Simulation summary

Tl3Li2NaBr6 in No. 12
functional: r2SCAN with spin–orbit coupling
energy separation of the spin-split valence bands: 0.00 meV
valence-band linear Rashba/Dresselhaus spin-splitting coefficient: 0.00 eV Å
conduction-electron spin splitting: 0.00 meV
CB spin-splitting coefficient α: 0.00 eV Å

NbAgK2S4 in No. 70
functional: r2SCAN+rVV10
Vzz(Nb): -2.30 ×10²¹ V/m²
Nb quadrupolar asymmetry parameter ηQ: 0.37
Nb quadrupolar coupling constant CQ (absolute value): 17.8 MHz
highest Nb NQR frequency: 2.94 MHz
Vzz(S): 5.02 ×10²¹ V/m²
S quadrupolar asymmetry parameter ηQ: 0.28